DFT results

compound & system & method & remark & result \\
\hline
a-InGaZnO4 obtained at a quenching rate of 3 K ps⁻¹ & Ga atom (neighbours O at 1.81, 1.93, 1.99 and 2.32 Å; H at 1.68 Å; nearest metal Zn at 3.10 Å; 1.68 Å from the defect) at an O vacancy holding one H (charge 0; as H on metal; the missing O was bonded to 3 Ga; nearest metals Ga at 1.7 Å, Ga at 1.9 Å, Ga at 2.2 Å, Ga at 3.0 Å and Zn at 3.4 Å) & HSE06 on r2SCAN geometries & a learned potential made the glass; this form is never the stable one in HSE06 & s contribution to the local spin moment in the PAW sphere 0.026 electrons; p component of the local spin magnetization in the PAW sphere 0.042 electrons; local d spin magnetization in the PAW sphere 0.009 electrons \\
amorphous multicomponent oxide with In, Ga and Zn cations in a mole ratio of 1:4:1 & Ga atom (neighbours O at 1.78, 1.93 and 2.11 Å; nearest metal Ga at 2.99 Å; 2.85 Å from the defect) with the most spin in its sphere at an O vacancy holding one H (charge 0; as H on metal; the missing O was bonded to 1 In and 2 Ga; nearest metals Ga at 1.7 Å, In at 2.2 Å, Ga at 2.9 Å, Ga at 3.2 Å and Ga at 3.6 Å) & DFT-r2SCAN & a learned potential made the glass; it may ionize in a larger cell; this form is never the stable one in HSE06 & s contribution to the local spin moment in the PAW sphere 0.155 electrons; p component of the local spin magnetization in the PAW sphere 0.081 electrons; local d spin magnetization in the PAW sphere 0.011 electrons \\
amorphous multicomponent oxide with In, Ga and Zn cations in a mole ratio of 2:3:1 & O atom (neighbours Ga at 1.89 Å (which has 3 O), Ga at 1.98 Å (5 O), Zn at 2.04 Å (4 O), Zn at 2.24 Å (5 O); 3.48 Å from the defect) at an O vacancy holding one H (charge 0; as H on metal; the missing O was bonded to 2 In, 1 Ga and 1 Zn; nearest metals In at 2.0 Å, Zn at 2.2 Å, Ga at 2.4 Å, In at 2.9 Å and Ga at 3.5 Å) & LAK on r2SCAN geometries & a learned potential made the glass; it may ionize in a larger cell; this form is never the stable one in HSE06 & s contribution to the local spin moment in the PAW sphere 0.008 electrons; p component of the local spin magnetization in the PAW sphere 0.101 electrons \\